At the r2SCAN+SOC level, the (0 0 1) surface plane of tetragonal LaVO4 (lanthanum vanadate) [I4_1/a] (8.9 Å slab) shows an EA of 3.70 eV.

At the SevenNet-0 (machine-learned potential) level, orthorhombic ZnZr3O [Cmcm] (remark: without LO-TO splitting) shows a highest-frequency Γ mode without LO–TO splitting of 402 cm⁻¹.

At the r²SCAN level, a neutral oxygen interstitial defect in tetragonal SnLaMg [I4/mmm] (30-atom supercell) (remark: doubtful: the average over energy may be far from the value at the Fermi level itself, and can even change the other way) shows a DOS within ~0.4 eV of EF of 0.417 states/eV per atom.

According to N12, the (110) surface of SnGe2Si2 [C2/m] (8.0 Å film, hydrogen-capped) has an EA of 2.97 eV.

According to PBEsol+SOC, cubic PuSe (plutonium monoselenide) [Fm-3m] has a magnetic moment of 2.54 μB/atom.

At the r²SCAN level, the (100) surface of Rb4IrO4 [I4/m] (12.2 Å film) (remark: not the ground state) shows an EA of 0.98 eV.

According to r2SCAN+rVV10, germanium at the gallium position in monoclinic Ga2Ag2S3Te [C2] (1 in every 8 substituted) (remark: doubtful: it includes the strain energy of another functional's geometry) has a substitution energy E_sub of 2.04 eV.

At the r²SCAN level, Rh3In2S2 [R-3m] shows an elastic constant C33 of 170.0 GPa, an elastic constant C44 of 46.81 GPa, a ν (Hill average) of 0.286, an isotropic aggregate VP of 4.804 km s⁻¹, a S-wave velocity of the polycrystalline material of 2.631 km s⁻¹ and a Debye characteristic temperature from elastic data of 334.4 K.

At the HSE level, tetragonal BiAlSr2O6 [I4/m] shows a mean atomic volume of 12.4 Å3/atom.

At the r²SCAN level, tetragonal Al4NiPtRu2 [P4/mmm] shows a mean atomic volume of 13.1 Å3/atom.

At the r²SCAN level, the (001) surface of Cu7GaAl4 [P-1] (19.0 Å film) shows a surface formation energy of 1.15 J/m2.

At the r²SCAN level, the (0 1 0) monoclinic NiCoZr2 surface [P2_1/m] (4.0 Å slab) shows a surface formation energy of 2.02 J/m2.

According to r²SCAN, the (001) surface of Au2Ag3 [C2/m] (4.5 Å film) has a DOS within ~0.2 eV of EF of 0.214 states/eV per atom.

At the HSE level, Y substituting for Ti in NiAs-type TiSe [P63/mmc] (1 in 18) shows a DOS within ~0.4 eV of EF of 0.411 states/eV per atom.

At the HSE level, the (11-20) hexagonal AlHf4C2Te surface [P-6m2] (5.0 Å slab) (remark: doubtful: it includes the strain energy of another functional's geometry) shows a surface formation energy of 2.03 J/m2.

At the SOGGA level, a film with its surfaces parallel to the (110) planes of YCaS2 (≈11-Å-thick layer, film plane {100} in the underlying cubic frame) (remark: doubtful) shows an E_vac − EF of 2.17 eV.

At the r2SCAN+SOC level, a neutral boron interstitial defect in orthorhombic CuAg9 [Pmmm] (40-atom host supercell, Cu-rich regime) (remark: doubtful: it includes the strain energy of another functional's geometry) shows an energy of formation of 1.62 eV.

According to rMS-RPBEl, tetragonal Pd5ZrSc4 [P4/mmm] has a DOS within ~0.4 eV of EF of 0.740 states/eV per atom.

At the HSE12s level, a nanosheet of monoclinic Ge4Se3Te [P2_1/m] (1 ML) shows an EA of 3.21 eV.

According to PBEsol+DMFT, orthorhombic CuNi6Ir [Fmmm] has a largest local d moment surviving at long times in the paramagnet of 0.295 μ_B, a maximum short-time (τ = 0) d-shell moment of 1.046 μ_B and a quasiparticle mass enhancement 1/Z of 1.835.

According to GGA-PBEsol, monoclinic Ta2TiTe4 [C2/m] has a magnetic moment of 0.13 μB/atom.

At the r²SCAN level, beryllium at the platinum position in hexagonal In2Pt3 [P6_3/mmc] (1 in every 24 substituted) shows a lattice constant a of 5.610 Å, a length of lattice vector c of 13.93 Å, an average distance from the dopant site to its 11 nearest neighbors of 2.867 Å and a ΔV_atom/V_atom of 0.618 %.

At the r²SCAN level, tetragonal Ni3Pt2Co2 [I4/mmm] shows a mean atomic volume of 12.1 Å3/atom.

According to SG4, a neutral C interstitial in La3Ag5Zn6 [C2/m] (28-atom cell) has a DOS within ~0.4 eV of EF of 0.523 states/eV per atom.